Calculated properties

According to r2SCAN, Au9Si2O11N (P1) has a B_0 of 30 GPa. At the r2SCAN level, Ni3NaH6 (C2/m) shows a B_0 of 57 GPa. At the r²SCAN+rVV10 level, half-Heusler MgLiP shows a B_0 of 58 GPa. At the r2SCAN level, MgSrSi2 (Pnma) shows a B_0 of 57 GPa. At the r2SCAN level, HgBiAs (P3m1) shows a B_0 of 19 GPa. At the r2SCAN level, KCr4O8 (I4/m) shows a B_0 of 160 GPa. At the r²SCAN+rVV10 level, InZnFe6N2 (C2/m) shows a B_0 of 164 GPa. At the r²SCAN+rVV10 level, AlNi15Hf4 (P4/mmm) shows a B_0 of 206 GPa. According to r2SCAN, Zr8C3N4 (C2/m) has a B_0 of 227 GPa. According to r2SCAN, AlCo2Sc2 (Immm) has a B_0 of 113 GPa. According to r²SCAN+rVV10, SnCdAg2Se2S2 (C2) has a B_0 of 55 GPa. At the r2SCAN level, Tb4As3S (I4/mmm) shows a B_0 of 88 GPa.